Relaxed structures from a DFT study of S on O's site next to interstitial Cu in SiO2 (P3221)

They can include metastable forms and reference structures, such as a clean host or a free molecule. Learned potentials proposed many of the starting structures, and made any amorphous part.

A periodic cell (CuO95SSi48, charge +1), relaxed in HSE06:
145
Lattice="-12.4556 4.3147 0 -2.4911 -12.9442 0 7.4733 4.3147 10.9336" pbc="T T T"
Si -13.619 -6.392 0.008
Si -6.191 -2.055 0.046
Si -1.202 -2.072 0.04
Si -11.139 -2.03 0.014
Si -8.701 2.25 0.042
O -2.257 -6.226 0.522
O -4.732 -10.418 0.683
O -12.185 -6.177 0.692
O -7.238 -6.13 0.708
O -9.717 -1.782 0.725
O -4.765 -1.776 0.737
O -7.263 2.471 0.734
O -12.242 2.516 0.753
O -9.708 -6.975 1.041
O -4.75 1.825 1.044
O -2.252 -11.177 1.098
O -4.748 -6.859 1.088
O -7.245 -2.593 1.143
O -12.22 -2.481 1.127
O -2.274 -2.539 1.145
O -9.756 1.804 1.174
Si -1.243 -6.569 1.725
Si -3.674 -10.9 1.805
Si -11.114 -6.7 1.772
Si -6.16 -6.59 1.818
Si -3.695 -2.255 1.844
Si -8.654 -2.244 1.844
Si -6.145 2.06 1.822
Si -11.184 2.042 1.871
O -11.647 -8.046 2.471
O -6.62 -7.954 2.532
O -1.691 -7.901 2.509
O -4.169 -3.63 2.527
O -1.69 0.69 2.515
O -9.203 -3.556 2.601
O 0.783 -3.646 2.567
O -6.533 0.702 2.598
O -1.268 -5.305 2.729
O -3.529 -9.742 2.913
O -10.916 -5.568 2.889
O -6.023 -5.435 2.933
O -8.444 -1.042 2.897
O -6.016 3.234 2.919
O -3.566 -1.098 2.958
O 1.398 -1.14 3.014
Si -0.299 -4.324 3.547
Si -7.577 -8.618 3.648
Si -2.607 -8.63 3.619
Si -10.124 -4.39 3.619
Si -5.08 -4.343 3.643
Si -2.632 0.02 3.642
Si -10.084 4.292 3.641
Si -7.497 -0.003 3.679
O -3.566 -7.556 4.338
O -8.514 -7.493 4.323
O -11.282 -3.444 4.25
O -1.159 -3.195 4.305
O -3.561 1.136 4.333
O 1.471 1.115 4.335
O -6.009 -3.242 4.368
O -8.433 1.108 4.399
O -1.66 -9.314 4.733
O 0.47 -5.216 4.655
O -9.186 -4.987 4.788
O -4.14 -5.033 4.756
O -6.612 -0.744 4.82
O -1.712 -0.668 4.779
O -9.119 3.636 4.761
O -4.186 3.638 4.796
Si 1.036 -6.565 5.301
Si -1.21 -2.044 5.43
Si 1.31 2.271 5.45
Si -8.665 -6.36 5.461
Si -3.695 -6.41 5.46
Si -6.019 -2.088 5.486
Si -8.601 2.298 5.47
Si -3.682 2.268 5.476
S -9.417 -1.657 5.717
O 0.269 -1.797 6.041
O -4.56 -1.804 6.096
O -2.269 -6.175 6.179
O -7.25 -6.081 6.176
O -2.258 2.513 6.182
O 2.727 2.541 6.168
O -7.216 2.561 6.23
O 0.197 -6.98 6.597
O -4.77 -6.859 6.57
O 2.741 -2.446 6.6
O -4.739 1.78 6.597
O 0.237 1.807 6.563
O -7.239 6.096 6.57
O -2.138 -2.516 6.661
O -6.904 -2.615 6.755
Cu 2.328 -4.618 7.212
Si 1.281 -2.106 7.229
Si -6.18 -6.562 7.286
Si -1.213 -6.605 7.31
Si -3.592 -2.256 7.311
Si -6.142 2.06 7.326
Si -1.179 2.061 7.292
Si 3.8 2.07 7.273
Si -8.359 -2.448 7.395
O -9.013 -3.756 8.015
O -4.107 -3.609 8.017
O 0.894 -3.521 7.991
O -6.653 0.683 8.006
O -1.64 0.699 8.022
O 3.314 0.713 7.99
O -4.191 5.032 8.002
O -1.684 -7.897 8.121
O -0.982 -5.356 8.305
O 1.335 -0.956 8.325
O -6.009 -5.397 8.387
O -3.524 -1.083 8.414
O -1.05 3.22 8.406
O 3.942 3.225 8.392
O 4.076 -5.563 8.494
O -6.005 3.191 8.46
Si 2.403 -8.658 9.125
Si -5.074 -4.305 9.11
Si -0.096 -4.277 9.083
Si -2.595 0.023 9.133
Si 2.352 0.047 9.09
Si -5.088 4.328 9.139
Si -7.518 -0.029 9.159
Si -0.165 4.315 9.179
O 1.5 -7.475 9.739
O -1.016 -3.151 9.733
O 3.844 -3.32 9.754
O -6.038 -3.192 9.778
O -3.537 1.13 9.825
O 1.452 1.142 9.831
O -6.044 5.417 9.845
O -1.134 5.403 9.859
O 3.245 -0.778 10.139
O 0.863 -4.98 10.164
O -4.178 -5.007 10.257
O -6.583 -0.657 10.299
O -1.691 -0.68 10.275
O 0.747 3.624 10.315
O 5.767 3.613 10.29
O -4.131 3.659 10.25
Si 1.329 -6.353 10.892
Si -1.179 -2.061 10.919
Si 3.747 -2.128 10.852

A periodic cell (CuO95SSi48, charge +1), relaxed in DD-r2SCAN (41.7% exact exchange):
145
Lattice="-12.2604 4.2471 0 -2.4521 -12.7414 0 7.3562 4.2471 10.7833" pbc="T T T"
Si -13.372 -6.278 0.018
Si -8.503 -6.242 0
Si -10.95 -1.974 0.006
Si -6.077 -2.005 0.034
Si -1.165 -2.012 0.039
Si -8.549 2.237 0.04
O -2.17 -6.112 0.483
O -4.6 -10.237 0.622
O -7.056 -6.018 0.633
O -11.926 -6.104 0.653
O -9.514 -1.754 0.665
O -4.636 -1.752 0.673
O -7.098 2.448 0.676
O -11.992 2.479 0.693
O -2.164 -11.005 1.121
O -9.478 -6.82 1.125
O -4.614 -6.754 1.101
O -11.982 -2.44 1.141
O -4.62 1.817 1.055
O -7.08 -2.561 1.151
O -2.18 -2.492 1.175
O -9.549 1.77 1.197
Si -1.204 -6.49 1.701
Si -3.603 -10.747 1.772
Si -10.915 -6.604 1.782
Si -6.041 -6.502 1.776
Si -8.501 -2.232 1.807
Si -3.621 -2.237 1.812
Si -10.99 1.993 1.841
Si -6.029 2.02 1.787
O -11.458 -7.953 2.436
O -6.543 -7.863 2.438
O -1.684 -7.83 2.424
O -4.119 -3.612 2.447
O -1.699 0.643 2.426
O 0.745 -3.616 2.497
O -9.084 -3.54 2.517
O -6.444 0.658 2.512
O -1.259 -5.279 2.748
O -3.5 -9.631 2.909
O -10.812 -5.49 2.915
O -5.949 -5.387 2.918
O -8.325 -1.06 2.878
O -3.55 -1.109 2.944
O -5.945 3.152 2.914
O 1.356 -1.143 2.991
Si -0.322 -4.244 3.508
Si -7.48 -8.468 3.585
Si -2.594 -8.493 3.563
Si -10.002 -4.299 3.579
Si -5.025 -4.271 3.584
Si -7.394 0.004 3.617
Si -2.631 0.032 3.577
Si -9.95 4.229 3.601
O -3.537 -7.39 4.227
O -8.4 -7.322 4.215
O -11.116 -3.304 4.175
O -1.184 -3.091 4.196
O 1.419 1.14 4.24
O -3.539 1.176 4.219
O -5.939 -3.146 4.258
O -8.322 1.127 4.296
O -1.661 -9.119 4.704
O 0.447 -5.049 4.665
O -4.101 -4.908 4.724
O -1.723 -0.601 4.737
O -9.018 3.61 4.75
O -9.071 -4.859 4.756
O -6.504 -0.682 4.773
O -4.13 3.643 4.752
Si 1.033 -6.401 5.257
Si -1.193 -1.973 5.34
Si -3.627 -6.285 5.377
Si -8.517 -6.228 5.378
Si -5.909 -2.029 5.395
Si -8.475 2.268 5.403
Si -3.61 2.271 5.386
Si 1.301 2.265 5.375
S -9.247 -1.573 5.676
O 0.294 -1.74 5.897
O -2.191 -6.076 6.05
O -7.09 -5.972 6.047
O -4.448 -1.78 5.977
O -2.173 2.478 6.049
O 2.732 2.516 6.041
O -7.082 2.505 6.127
O -4.651 -6.753 6.509
O 2.708 -2.434 6.538
O -4.62 1.77 6.526
O 0.282 1.785 6.515
O -7.077 6.001 6.507
O 0.237 -6.842 6.557
O -2.062 -2.466 6.592
O -6.757 -2.576 6.667
Si 1.239 -2.093 7.112
Si -6.074 -6.475 7.178
Si -1.197 -6.523 7.214
Si -3.524 -2.243 7.206
Si -6.03 2.007 7.225
Si -1.152 2.006 7.188
Si 3.755 2.02 7.165
Cu 2.403 -4.534 7.335
Si -8.202 -2.438 7.3
O 0.786 -3.489 7.829
O 3.238 0.663 7.827
O -4.154 4.92 7.849
O -8.871 -3.74 7.879
O -4.053 -3.596 7.868
O -6.534 0.623 7.869
O -1.642 0.641 7.863
O -1.695 -7.834 7.95
O 1.281 -0.98 8.23
O -5.941 -5.344 8.303
O -1.036 -5.321 8.259
O -3.5 -1.106 8.331
O -1.077 3.119 8.336
O 3.864 3.137 8.309
O 4.039 -5.528 8.436
O -5.937 3.105 8.378
Si 2.288 0.043 8.947
Si 2.349 -8.52 8.998
Si -5.015 -4.236 8.981
Si -0.156 -4.202 8.96
Si -7.377 -0.036 9.049
Si -2.584 0.021 9.001
Si -0.195 4.239 9.049
Si -5.037 4.265 9.01
O 1.466 -7.314 9.561
O 3.791 -3.245 9.589
O -5.959 -3.1 9.609
O -1.065 -3.083 9.605
O -3.509 1.153 9.645
O 1.406 1.163 9.646
O -5.978 5.374 9.672
O -1.137 5.358 9.687
O 0.841 -4.852 10.027
O 3.18 -0.735 10.017
O -4.087 3.647 10.139
O -4.136 -4.889 10.151
O -6.458 -0.604 10.211
O -1.689 -0.629 10.165
O 0.715 3.603 10.202
O 5.657 3.601 10.188
Si 1.331 -6.217 10.726
Si 3.715 -2.072 10.697
